First-principles data

r2SCAN+rVV10 with HSE06 band edges gives Se_As in InAs (at the chemical-potential limit giving the lowest formation energy, Δμ(Se) = -1.31 eV, Δμ(As) = -0.72 eV (elemental references)) (remark: not checked against measurements) a ΔE_f(q = +1) with the Fermi energy at the VBM of -0.52 eV and a defect formation energy with E_F halfway between the VBM and CBM of -0.30 eV.
r2SCAN with HSE06 band edges gives As_O in tetragonal HfO2 (at the chemical-potential limit giving the lowest formation energy, Δμ(As) = -0.22 eV, Δμ(O) = -4.59 eV (elemental references)) (remark: not checked against measurements) a ΔE_f(q = +5) with the Fermi energy at the VBM of -11.88 eV, a ΔE_f(q = +3) with the Fermi energy at the VBM of -4.73 eV, a ΔE_f(q = +2) with the Fermi energy at the VBM of -1.51 eV, a ΔE_f(q = +1) with the Fermi energy at the VBM of 1.30 eV, a ΔE_f(q = 0) with the Fermi energy at the VBM of 5.37 eV and a ΔE_f(q = -1) with the Fermi energy at the VBM of 8.43 eV.
r2SCAN with HSE06 band edges predicts that Ru_Si in Si2ON2 in Cmc21 (at the chemical-potential limit giving the lowest formation energy, Δμ(Ru) = 0 eV, Δμ(Si) = -1.69 eV (elemental references)) (remark: not converged with the cell's size; not checked against measurements) has a ΔE_f(q = +2) with the Fermi energy at the VBM of 3.31 eV, a ΔE_f(q = +1) with the Fermi energy at the VBM of 3.55 eV, a ΔE_f(q = 0) with the Fermi energy at the VBM of 5.32 eV, a ΔE_f(q = -1) with the Fermi energy at the VBM of 9.09 eV, a ΔE_f(q = -2) with the Fermi energy at the VBM of 14.21 eV and a defect formation energy with E_F halfway between the VBM and CBM of 5.32 eV.
r2SCAN with HSE06 band edges gives interstitial K in zinc-blende GaAs in F-43m (in the growth that favours it most, with chemical potentials relative to the elements of -0.81 eV for K) (remark: a lower state may be missing; not checked against measurements) a ΔE_f(q = +1) with the Fermi energy at the VBM of 2.58 eV and a defect formation energy with E_F halfway between the VBM and CBM of 3.26 eV.
r2SCAN+rVV10 with HSE06 band edges gives In_Hf in CdI2-type HfS2 (at the chemical-potential limit giving the lowest formation energy, Δμ(In) = -1.7 eV, Δμ(Hf) = -5.1 eV (elemental references)) (remark: not checked against measurements) a ΔE_f(q = +1) with the Fermi energy at the VBM of 1.94 eV, a ΔE_f(q = -1) with the Fermi energy at the VBM of 1.68 eV and a defect formation energy with E_F halfway between the VBM and CBM of 0.75 eV.
r2SCAN+rVV10 with HSE06 band edges + a hydrogenic model with r2SCAN's band mass predicts that interstitial Au in zinc-blende InP in F-43m (in the growth that favours it most, with chemical potentials relative to the elements of -0.04 eV for Au) (remark: a lower state may be missing; not checked against measurements) has a ΔE_f(q = 0) with the Fermi energy at the VBM of 2.51 eV.
r2SCAN with HSE06 band edges predicts that Si on Ga's site in GaAl7N8 in Cm (an ordered alloy, in the growth that favours it most, with chemical potentials relative to the elements of -1.24 eV for Si and 0 eV for Ga) (remark: not checked against measurements) has a ΔE_f(q = +1) with the Fermi energy at the VBM of -2.77 eV, a ΔE_f(q = -1) with the Fermi energy at the VBM of 8.18 eV and a defect formation energy with E_F halfway between the VBM and CBM of -0.16 eV.
r2SCAN with HSE06 band edges predicts that Al_Ti in rhombohedral BaTiO3 (at the chemical-potential limit giving the lowest formation energy, Δμ(Al) = -7.01 eV, Δμ(Ti) = -8.9 eV (elemental references)) (remark: not checked against measurements) has a ΔE_f(q = +1) with the Fermi energy at the VBM of 1.11 eV, a ΔE_f(q = -1) with the Fermi energy at the VBM of 2.53 eV and a defect formation energy with E_F halfway between the VBM and CBM of 0.55 eV.
r2SCAN with HSE06 band edges predicts that Ru_i in LiNbO3-type LiTaO3 (under the most favourable growth conditions for the dopant, Δμ_Ru = 0 eV relative to the elemental phase) (remark: a lower state may be missing; not checked against measurements) has a ΔE_f(q = +3) with the Fermi energy at the VBM of -6.57 eV, a ΔE_f(q = +2) with the Fermi energy at the VBM of -3.83 eV, a ΔE_f(q = 0) with the Fermi energy at the VBM of 5.22 eV and a defect formation energy with E_F halfway between the VBM and CBM of 1.59 eV.
r2SCAN with HSE06 band edges predicts that interstitial Ag in wurtzite ZnO in P63mc (in the growth that favours it most, with chemical potentials relative to the elements of 0 eV for Ag) (remark: a lower state may be missing; not checked against measurements) has a ΔE_f(q = +1) with the Fermi energy at the VBM of 1.70 eV and a defect formation energy with E_F halfway between the VBM and CBM of 2.97 eV.
r2SCAN with HSE06 band edges predicts that interstitial Mo in wurtzite GaN in P63mc (in the growth that favours it most, with chemical potentials relative to the elements of -0.16 eV for Mo) (remark: a lower state may be missing; not checked against measurements) has a ΔE_f(q = +2) with the Fermi energy at the VBM of 4.26 eV, a ΔE_f(q = +1) with the Fermi energy at the VBM of 6.71 eV and a defect formation energy with E_F halfway between the VBM and CBM of 7.47 eV.
r2SCAN+rVV10 with HSE06 band edges + a hydrogenic model with r2SCAN's band mass gives N_i in romarchite (SnO) (under the most favourable growth conditions for the dopant, Δμ_N = -1.03 eV relative to the elemental phase) (remark: an unsure finite-size correction; a lower state may be missing; not checked against measurements) a ΔE_f(q = 0) with the Fermi energy at the VBM of 2.84 eV.